Computed values

According to HSE06, trigonal Hf2ZrS4Te2 (P3m1) has a DOS within ~0.2 eV of EF of 0.128 states/eV per atom.